DFT results

formula  symmetry  system  functional  remark  density of states within about 0.2 eV of the Fermi level [states/eV per atom]  spin polarisation near the Fermi level [%]  largest spin moment on one atom [μB]  energy relative to the unstrained cell [meV/atom]  mean in-plane stress, positive in tension [GPa]
tetragonal VFe8  No. 139  (001)-plane biaxial strain: -1.5%  GGA-PBEsol  doubtful  0.716  18.90  2.141  4.789  -4.614